- cubic RuTa7 (Im-3m): GGA-PBEsol lowest optical phonon at the zone centre (negative if imaginary) 88.96 cm⁻¹
- orthorhombic Zn2NiO4 (Imma), (010) biaxial strain, ε = -2.25%: MS-PBEl (remark: doubtful: the average over energy may be far from the value at the Fermi level itself, and can even change the other way) density of states within about 0.4 eV of the Fermi level 0.323 states/eV per atom
- tetragonal Cu2MgGeSe4 (I-4): HSE06 theoretical band gap 1.28 eV
- orthorhombic ZnNi2Y2 (Immm), +1.5% shear, axes [100] and [010]: GGA-PBEsol theoretical band gap 0.00 eV
- hexagonal Sn2Cr (P6222): r²SCAN density of states within about 0.2 eV of the Fermi level 0.573 states/eV per atom, spin polarisation near the Fermi level -1.61 %, largest spin moment on one atom 3.907 μB
- tetragonal In2GeO2 (I4/mmm): BEEF-vdW (remark: doubtful: it relaxed to a cell whose proportions differ from the given one's by over 8%) volume 18.3 Å³/atom
- hexagonal SnFe3Se2 (P63/mmc), constrained to the Fe3SnTe2 lattice: rVV10 mean distance to the nearest neighbour 2.484 Å, mean distance from the Se site to its 4 nearest neighbours 2.645 Å
- tetragonal Ga2Pd5Mg (I4/mmm): r2SCAN+rVV10 volume 14.7 Å³/atom
- tetragonal AlAu2BSe4 (I-4): GGA-PBEsol (remark: without LO-TO splitting) highest zone-center phonon frequency 530 cm-1
- Pt7Ni (Fm-3m), -1% uniaxial strain along [111]: HSE06 theoretical band gap 0.00 eV
- orthorhombic Zn4CdS2Se3 (Imm2), -3% (100) biaxial strain, out-of-plane dimension fixed: PET-OMat-S (machine-learned potential) energy relative to the unstrained cell 19.17 meV/atom, mean in-plane stress, positive in tension -4.664 GPa
- chalcopyrite zinc silicon diarsenide: r²SCAN volume 21.5 Å³/atom
- rhombohedral Sn2GeTe6 (R-3): vdW-DF-C09 theoretical band gap 0.00 eV
- Hf5Ta (P-62m): LDA density of states within about 0.2 eV of the Fermi level 1.286 states/eV per atom
- C14H12N2O4 (P-1): rVV10 theoretical smallest direct gap 2.759 eV
- tetragonal GaPd2Mn (I4/mmm): PBEsol+DMFT largest lasting moment of a d shell in the paramagnet 3.813 μB, largest instantaneous moment of a d shell 3.916 μB